Computed values

rearranged configuration of a-SiO<sub>2</sub> with surface OH after HF adsorption at 2.8 molecules/nm², 1.45 nm² supercell by r2SCAN+rVV10 (remark: a rebuilt layer, which a real surface needn't reach; one patch of a glass that a learned potential made) -> number of broken back bonds in the cell 5
α-In<sub>2</sub>Se<sub>3</sub>-type Al<sub>2</sub>Se<sub>3</sub> monolayer, coherent switching, fixed cell by DFT-r2SCAN (remark: not checked against measurements) -> switching barrier 173.68 meV per 5-atom cell